bare (111)-oriented iridium surface, ordered monolayer of the phosphonic acid C12H11O3P (R-PO(OH)2 → RPO3H* + ½ H2, R = biphenyl-4-yl), Γ = 3.93 molecules nm⁻², 2/cell
functional: BEEF-vdW on rev-vdW-DF2 geometries
remark: not checked against measurements
bare-substrate work function: 5.73 eV

bare Cu(110), ordered monolayer of the phosphonic acid C4H11O3P (R-PO(OH)2 → RPO3H* + ½ H2, R = butyl), 3.19 molecules per nm², 2 per cell
functional: BEEF-vdW on rev-vdW-DF2 geometries
remark: not checked against measurements
bare-substrate work function: 4.66 eV

bare (111)-oriented aluminum surface, ordered monolayer of the carboxylic acid C12H24O2 (R-COOH → RCOO* + ½ H2, R = undecyl), Γ = 4.15 molecules nm⁻², 2/cell
functional: BEEF-vdW on rev-vdW-DF2 geometries
remark: not checked against measurements
bare-substrate work function: 4.27 eV

bare (111)-oriented nickel surface, ordered monolayer of the thiol C6HF5S (R-SH → RS* + ½ H2, R = pentafluorophenyl), Γ = 2.75 molecules nm⁻², 1/cell
functional: rev-vdW-DF2
remark: not checked against measurements
bare-substrate work function: 5.36 eV

pristine Ta-terminated θ-TaN (0001) surface, ordered monolayer of the amine C8H19N (R-NH2 → RNH2*, R = octyl), Γ = 4.48 molecules nm⁻², 1/cell
functional: r2SCAN+rVV10 on rev-vdW-DF2 geometries
remark: not checked against measurements
bare-substrate work function: 5.25 eV